DFT results

MgF2(110), ligand transfer F* + SiCl3(CH3) → Cl* + SiFCl2(CH3), which hands Cl to a top Mg atom (originally bonded to 5 F), 1.58 nm² cell | r2SCAN+rVV10 (remark: the ligand ends on another atom) | ΔE<sub>ZPE</sub> for the reaction, from isolated reactants to isolated products: 0.00 eV
amorphous HfO<sub>2</sub> with 6.7 × 10¹⁴ OH groups/cm², reaction O-H* + Si2Cl6 → O-Si(SiCl3)Cl2* + HCl (first ligand exchange; SiCl3 = trichlorosilyl), lateral cell size 1.19 nm² | r2SCAN+rVV10 (remark: one patch of a glass that a learned potential made; other bonds change too) | ZPE(separated products) − ZPE(separated reactants): -0.11 eV